Computed values

According to r2SCAN, monoclinic Sn₂Pt₂Ba in C2/m has a Sn 5p PDOS per atom integrated over occupied states of 2.9 and a mean energy of the filled tin 5p states measured from the Fermi level of -3.09 eV.

At the r2SCAN level, hexagonal Al₂In₃Hf₃ in P6̄2m shows a Hf 5d PDOS per atom integrated over occupied states of 3.2, a mean energy of the filled hafnium 5d states measured from the Fermi level of -2.39 eV, an In 5s PDOS per atom integrated over occupied states of 1.0, a mean energy of the filled indium 5s states measured from the Fermi level of -6.41 eV, an In 5p PDOS per atom integrated over occupied states of 2.1 and a mean energy of the filled indium 5p states measured from the Fermi level of -3.58 eV.

At the r2SCAN level, trigonal RuCdTeO₆ in P3̄1c shows a Cd 4d PDOS per atom integrated over occupied states of 9.9, a Cd 4d-band center vs. VBM (occupied states) of -7.60 eV, a Ru 4d PDOS per atom integrated over occupied states of 5.8, a Ru 4d-band center vs. VBM (occupied states) of -3.70 eV, a Te 5s PDOS per atom integrated over occupied states of 0.8 and a Te 5s-band center vs. VBM (occupied states) of -10.66 eV.

According to r2SCAN, tetragonal In₃NiY₄ in P4/mmm has an Y 4d PDOS per atom integrated over occupied states of 2.1, a mean energy of the filled yttrium 4d states measured from the Fermi level of -1.98 eV, a Ni 3d PDOS per atom integrated over occupied states of 8.9, a mean energy of the filled nickel 3d states measured from the Fermi level of -1.76 eV, an In 5s PDOS per atom integrated over occupied states of 1.1 and a mean energy of the filled indium 5s states measured from the Fermi level of -5.83 eV.